{"formula": "LiMnBO3", "sg": "P-6", "case": "Pd substituting for Li, 1 in 6", "xc": "r²SCAN", "remark": "not the ground state", "net magnetic moment of the simulation cell (spin only) [Bohr magnetons]": 29, "largest on-site spin moment [Bohr magnetons]": 4.305}